{"compound": "Hf(N(CH3)2)Cp adsorbed on Hf/N-terminated HfN(100)", "method": "rev-vdW-DF2", "remark": "this method missed its lab check; the program warned about an electronic state", "reaction energy to form it from solid hafnium and gaseous CH4, NH3 and H2 [eV]": 4.66}
{"compound": "O interstitial in amorphous In-Ga-Zn-O (In:Ga:Zn = 1:3:2)", "system": "Fermi level at the CBM, chemical potential set by ½O2, site forming a peroxide-type O–O dimer in the 0 charge state, one atom with bond lengths of 1.87 Å to Ga and 2.06 and 2.44 Å to Zn, the other 1.94 and 1.99 Å to Zn", "method": "DFT (r2SCAN)", "remark": "a learned potential made the glass; not checked against measurements, and a related check on crystals missed; one site in one model", "defect formation energy, q = 0 [eV]": 0.90, "defect formation energy, q = -2 [eV]": -0.91}
{"compound": "CHCHCCHCHC adsorbed on the W(110) surface", "method": "optB88-vdW//rev-vdW-DF2", "remark": "the same calculation in rev-vdW-DF2 missed its lab check", "formation energy (reference species: CH4(g), H2(g)) [eV]": 3.96}
{"compound": "CH2C(O)CHC(CH)O adsorbed on the Rh(211) surface", "method": "optB88-vdW//rev-vdW-DF2", "remark": "the same calculation in rev-vdW-DF2 missed its lab check", "formation energy (gas-phase references: CH4, H2O, H2) [eV]": 4.70}
{"compound": "cyclo-C(CH2CH3)(O)CCCCH adsorption structure on Ru(10-15)", "method": "RPBE//rev-vdW-DF2", "remark": "the same calculation in rev-vdW-DF2 missed its lab check", "formation energy (gas-phase references: CH4, H2O, H2) [eV]": 9.48}
{"compound": "self-trapped holes (a peroxide at charge +2) in amorphous In-Ga-Zn oxide (In:Ga:Zn = 4:2:3)", "system": "on atoms within a few Å of an O site at the top of the valence band, originally bonded to In at 2.10 Å, In at 2.11 Å, In at 2.17 Å, Zn at 2.34 Å, Fermi level at the conduction band minimum, against the perfect film", "method": "DD-PBE0", "remark": "a learned potential made the glass; not checked against measurements, and a related check on crystals missed; a single hole may be bound too weakly; one site in one model", "defect formation energy, q = +1 [eV]": 2.14}
{"compound": "Ni(CH3CH(CH3)NC(CH2)NCH(CH3)CH3) adsorbed on Ni/Si-terminated NiSi(111)", "method": "RPBE//rev-vdW-DF2", "remark": "the same calculation in rev-vdW-DF2 missed its lab check", "reaction energy to form it from solid nickel and gaseous CH4, NH3 and H2 [eV]": 8.12}
{"compound": "Cl on O's site in amorphous In-Ga-Zn oxide (In:Ga:Zn = 3:1:1)", "system": "at an O site originally bonded to Zn at 1.96 Å, Zn at 2.06 Å, In at 2.08 Å, Zn at 2.14 Å, Fermi level at the conduction band minimum, against ½Cl2 and ½O2", "method": "DD-PBE0", "remark": "a learned potential made the glass; not checked against measurements; one site in one model", "defect formation energy, q = +1 [eV]": 1.28}
{"compound": "SiH3SiH2 adsorbed on Si-terminated hexagonal MoSi2(10-11)", "method": "RPBE//rev-vdW-DF2", "remark": "the same calculation in rev-vdW-DF2 missed its lab check; a bond is so stretched that an adsorbate may be little more than its pieces; some starts fell apart, so it may be short-lived", "formation energy (reference species: SiH4(g), H2(g)) [eV]": -0.03}
{"compound": "Ta((CH3)3CN)(HN(CH3)2)(N(CH3)2)2(NH2) adsorbed on N-terminated ε-TaN(10-11)", "method": "rev-vdW-DF2", "remark": "this method missed its lab check", "reaction energy to form it from solid tantalum and gaseous CH4, NH3 and H2 [eV]": 3.02}
{"compound": "Mo(CH3NCH2)(N(CH3)2) adsorbate on the Si-terminated (110) surface of Mo3Si", "method": "optB88-vdW//rev-vdW-DF2", "remark": "the same calculation in rev-vdW-DF2 missed its lab check", "reaction energy to form it from solid molybdenum and gaseous CH4, NH3 and H2 [eV]": 2.46}
{"compound": "SiH3SiHSiH3(ads) on C54-TiSi2(111) (Si-term., 10.3 Cl/nm² preadsorbed)", "system": "1.36 nm² surface supercell", "method": "r²SCAN+rVV10//rev-vdW-DF2", "remark": "the same calculation in rev-vdW-DF2 missed its lab check on clean surfaces; the surface itself rearranges; the layer rearranges into a higher form than its reference, and a lower one may exist; an adsorbed state may be short-lived; the layer has a lower arrangement that the search missed; may include a further rebuilding of the surface", "formation energy (reference species: SiH4(g), H2(g)) [eV]": 0.43, "weakening of adsorption relative to the clean surface (positive if weaker) [eV]": 1.10}
{"compound": "CH3NCH adsorbed on the Al-terminated (110) surface of γ-TiAl", "method": "rev-vdW-DF2", "remark": "this method missed its lab check", "formation energy (gas-phase references: CH4, NH3, H2) [eV]": 1.67}
{"compound": "SiH2Br adsorbed on Si-terminated ZrSi2(021) (axes c < a < b)", "method": "optB88-vdW//rev-vdW-DF2", "remark": "the same calculation in rev-vdW-DF2 missed its lab check", "formation energy (gas-phase references: SiH4, HBr, H2) [eV]": -1.95}
{"compound": "CH3CHC(O)CHCHCHCH adsorbed on Ir(111)", "method": "rev-vdW-DF2", "remark": "this method missed its lab check", "formation energy (gas-phase references: CH4, H2O, H2) [eV]": 5.43}
{"compound": "Ru(CH3C(CH2)C(CH2)CH2)(CO)3* on Al-terminated RuAl(100)", "method": "optB88-vdW//rev-vdW-DF2", "remark": "the same calculation in rev-vdW-DF2 missed its lab check; some starts fell apart, so it may be short-lived", "reaction energy to form it from solid ruthenium and gaseous CH4, H2O and H2 [eV]": 8.59}